InGaO3 (Cmc21) / PET-MAD-S 1.6+D3(BJ) (machine-learned potential) / lowest optical phonon at the zone centre (negative if imaginary) 71.33 cm⁻¹
MgSiO3 post-perovskite (Cmcm) / rigid-ion Morse (force field) / lowest optical phonon at the zone centre (negative if imaginary) 140.7 cm⁻¹
LaTaN2O (Ima2) / MACE-MPA-0 (machine-learned potential) / lowest optical phonon at the zone centre (negative if imaginary) 64.58 cm⁻¹
SnGeO2 (P4mm), -4.5% biaxial strain in the (001) plane, other dimensions held / r2SCAN+rVV10 / lowest optical phonon at the zone centre (negative if imaginary) 129.4 cm⁻¹
MnPb2 (I4/mcm) / DFT-PBEsol / lowest optical phonon at the zone centre (negative if imaginary) 52.34 cm⁻¹
Na3AlP2 (Ibam) / DFT-r2SCAN / lowest optical phonon at the zone centre (negative if imaginary) 68.06 cm⁻¹
CuAgHgSnSe2Te2 (C2) / DFT-r2SCAN / lowest optical phonon at the zone centre (negative if imaginary) 20.90 cm⁻¹
Zr3Mo2 (R-3m) / SevenNet-0 (machine-learned potential) / lowest optical phonon at the zone centre (negative if imaginary) 81.98 cm⁻¹
MgCd2Hg2Te5 (R3m), +1% biaxial strain in the (0001) plane / DFT-PBEsol / lowest optical phonon at the zone centre (negative if imaginary) 16.81 cm⁻¹
NaAgGa2S4 (I-42m) / DFT-r2SCAN / lowest optical phonon at the zone centre (negative if imaginary) 52.06 cm⁻¹ / mean electronic relative permittivity 5.135 / long-wavelength refractive index (mean over directions) 2.266
orthorhombic BeSiN2 / DFT-HSE06 / lowest optical phonon at the zone centre (negative if imaginary) 302.2 cm⁻¹
Ruddlesden-Popper Ba2SnO4 (I4/mmm) / optB88-vdW / lowest optical phonon at the zone centre (negative if imaginary) 88.97 cm⁻¹
Sr2CuO3 (Immm), uniaxially strained by +2% along [001], zero transverse strain / DFT-PBEsol / lowest optical phonon at the zone centre (negative if imaginary) 114.4 cm⁻¹
Al4PAsSb2 (R3m) / PET-MAD-S 1.6 (machine-learned potential) / lowest optical phonon at the zone centre (negative if imaginary) 46.38 cm⁻¹
Ta3MoAs4 (C2) / PET-OMAD-S (machine-learned potential) / lowest optical phonon at the zone centre (negative if imaginary) 89.13 cm⁻¹
Sc2SeTe2 (R-3m) / DFT (LDA) / lowest optical phonon at the zone centre (negative if imaginary) 60.04 cm⁻¹
MoCu4 (R-3m) / DFT-r2SCAN / lowest optical phonon at the zone centre (negative if imaginary) 68.81 cm⁻¹
NiPt5Fe2 (I4/mmm) / DFT-PBEsol / lowest optical phonon at the zone centre (negative if imaginary) 60.93 cm⁻¹
Cs2PbBr4 (C2/m) / PET-OMat-S (machine-learned potential) / lowest optical phonon at the zone centre (negative if imaginary) 31.56 cm⁻¹
SrMgAu2Sn (I-4m2) / DFT-HSE06 / lowest optical phonon at the zone centre (negative if imaginary) 52.79 cm⁻¹
Zn2GeO4 (I-42m), in the unit cell of Zn2SiO4 / DFT-r2SCAN / lowest optical phonon at the zone centre (negative if imaginary) 140.2 cm⁻¹
GeSn2C3 (P3m1) / DFT-PBEsol / lowest optical phonon at the zone centre (negative if imaginary) 60.15 cm⁻¹
ordered W0.5Mo0.5Pt (Pmmm) / PET-OMat-S (machine-learned potential) / lowest optical phonon at the zone centre (negative if imaginary) 95.54 cm⁻¹
TeBr3 (Cm), at 0.5 GPa / r2SCAN+D3(BJ) / lowest optical phonon at the zone centre (negative if imaginary) 34.11 cm⁻¹